First-principles data

| crystal | case | method | remark | result |
|---|---|---|---|---|
| OH-terminated α-cristobalite SiO₂(101) bearing 4.9 single Si–OH groups per square nanometer | C atom (in CH4Al; bonded to 3 H and Al) of the adsorbed product of the step O-AlMe(OiPr)* → O-AlHMe* + Me2C=O (earlier: AlMe2(OiPr) monomer binds at O-H and loses Me as CH4), at a coverage of 0.61/nm² | HSE06 ΔSCF on r²SCAN+rVV10 geometries | its lab check passed, but had no case like this; the product may have lower forms | core-level C 1s binding energy (from the vacuum level of the adsorbate-free surface, calibrated to one measured line) 288.97 eV |
| hydroxylated anatase TiO2(001), with 4.7 terminal OH per nm² | C atom (bonded to 3 H and In; one of 3 alike) of intact adsorbed InMe3, coverage 0.78 per nm² | HSE06 ΔSCF on r²SCAN+rVV10 geometries | its lab check passed, but had no case like this; the real surface's full reconstruction is left out | core-level C 1s binding energy (from the vacuum level of the adsorbate-free surface, calibrated to one measured line) 288.55 eV |
| hydroxylated monoclinic HfO2(-111), with 2.3 terminal OH, 2.3 bridging OH and 2.3 H2O per nm² | C atom (bonded to 3 H and O) of intact adsorbed MeOH, coverage 0.76 per nm² | r²SCAN ΔSCF on r²SCAN+rVV10 geometries | its lab check passed, but had no case like this | core-level C 1s binding energy (from the vacuum level of the adsorbate-free surface, calibrated to one measured line) 292.02 eV |
| surface-hydroxylated m-ZrO₂(001) (7.5 OH_br/nm²) | C atom (in C7H12HfNO; bonded to 3 H and N; one of 2 alike) of the adsorbed product of the step O-Hf(C5H5)(NMe2)2* + H2O → O-Hf(C5H5)(NMe2)(OH)* + HNMe2 (earlier: HfCp(NMe2)3 binds at O-H and loses NMe2 as HNMe2), at a coverage of 0.93/nm² | PBEsol ΔSCF on r²SCAN+rVV10 geometries | its lab check passed, but had no case like this; the product may have lower forms | core-level C 1s binding energy (from the vacuum level of the adsorbate-free surface, calibrated to one measured line) 290.23 eV |
| a-Al₂O₃ functionalized with OH at 7.2 groups/nm² | C atom (bonded to 3 H and C; one of 4 alike) of intact adsorbed Hf(OEt)4, at a coverage of 0.45/nm² | PBEsol ΔSCF on r²SCAN+rVV10 geometries | its lab check passed, but had no case like this; one small patch, and a learned potential made the glass; the surface is metastable, as it has a lower form; a bond of the surface opens | core-level C 1s binding energy (from the vacuum level of the adsorbate-free surface, calibrated to one measured line) 289.73 eV |
| bare Mo(110) slab | C atom (bonded to 2 H and 2 C; C-C 1.52 to 1.53 Å) of intact adsorbed BuPO3H2, at a coverage of 0.65/nm² | RPBE ΔSCF on r²SCAN+rVV10 geometries | its lab check passed, but had no case like this | core-level C 1s binding energy (from the Fermi level, calibrated to one measured line) 284.97 eV |
| β-Si₃N₄ (0001) surface without adsorbates | C atom (in C6H17N2Si; bonded to 3 H and N; C-N 1.49 Å) of reacted SiMe2(NMe2)2 (split into C6H17N2Si (on N and Si) and H (on N)), at a coverage of 0.67/nm² | PBEsol ΔSCF on r²SCAN+rVV10 geometries | its lab check passed, but had no case like this; the surface is metastable, as it has a lower form; other products may be lower | core-level C 1s binding energy (from the vacuum level of the adsorbate-free surface, calibrated to one measured line) 290.67 eV |
| TaN(100) (cubic, clean, distorted) | C atom (bonded to 3 H and Al, and to Ta of the surface) of intact adsorbed AlMe2Cl, at a coverage of 0.65/nm² | r²SCAN ΔSCF on r²SCAN+rVV10 geometries | its lab check passed, but had no case like this; the thin slab distorts; the surface is metastable, as it has a lower form; the slab is probably too thin, so it may be 0.4 eV off | core-level C 1s binding energy (from the Fermi level, calibrated to one measured line) 284.65 eV |